We ran DFT (PBE) on TaPt₂Si (Pmc2₁) (+1.5% uniaxial strain along [001]) and found that its longest center-to-vertex distance in the Pt coordination polyhedron is 2.988 Å and its mean ε_trans is -0.309 %.